α-cristobalite SiO2(101) with a single-silanol density of 4.9 nm⁻², band of the bend of OH bonded to B (mixed with the symmetric B-O stretch of OH bonded to B; the 3rd highest in wavenumber of 3 such; one mode per cell) at the reacting site before the step B-O-H* + Hf(NMe2)4 → B-O-Hf(NMe2)3* + HNMe2 (earlier: BCl3 binds at O-H and loses Cl as HCl, then H2O replaces the grafted group's Cl with OH, releasing HCl (twice)), 1.6 nm² cell by r2SCAN+rVV10 (remark: such values missed their lab check in r2SCAN+rVV10) -> harmonic normal-mode frequency 993 cm⁻¹